{"compound": "CH2OH adsorbed on the ZrAl3(110) surface, D0₂₃ structure, Al-terminated", "method": "rev-vdW-DF2", "remark": "this method missed its lab check", "formation energy (against CH4(g), H2O(g) and H2(g)) [eV]": 0.57}
{"compound": "AlCpI2 adsorbed on Al/Cu-terminated θ-CuAl2(101)", "method": "detailed balance with unit sticking on rev-vdW-DF2", "remark": "this method missed its lab check on binding energies", "log10 of the desorption rate constant in s⁻¹ (200 °C)": -3.0, "log10 of the desorption rate constant in s⁻¹ (300 °C)": 0.5, "log10 of the desorption rate constant in s⁻¹ (400 °C)": 2.9}
{"compound": "amorphous In-Ga-O with In:Ga = 1:1", "system": "O atom (bonded to 1 In and 2 Ga; 3.09 Å from the defect) at an O vacancy holding one H (charge +1; as H on metal; the missing O was bonded to 3 Ga; nearest metals Ga at 1.7 Å, Ga at 2.0 Å, Ga at 2.3 Å, Ga at 3.3 Å and In at 3.5 Å)", "method": "LAK on r²SCAN geometries", "remark": "such values missed their lab check; a learned potential made the glass", "quadrupole coupling C_Q of ¹⁷O [MHz]": 4.94}
{"compound": "ferroelectric orthorhombic hafnium oxide", "system": "(N_O + Si_Hf) complex, charge +1, at a 3-fold site of O, C1 symmetry, local vibrational mode: the 2nd highest of 3, mainly a stretch of O-Si", "method": "HSE06 at r²SCAN's lattice", "remark": "its lab check passed, but had no case like this", "harmonic wavenumber [cm-1]": 879}